Simulation summary

We ran HSE06 on r²SCAN+rVV10 geometries on an Y_Hf–V_O pair at the 180° domain wall lying in the (100) plane of the polar o-phase (Pca2₁) of HfO2 (with the tetragonal pattern reversed and the polar layers in register, charge +1, defect at (0, 0, 0) and (-0.25, -0.25, 0.25) of the non-polar parent's cell, 3-fold O site, one defect per 51 Å² of wall) (remark: not checked against measurements; the wall slides freely from some places; the wall is held partway through a step, so it depends on the defects' spacing; uncorrected for its images' field, which can attract the wall) and found that its domain-wall binding energy of the defect (positive = bound) is 1.220 eV.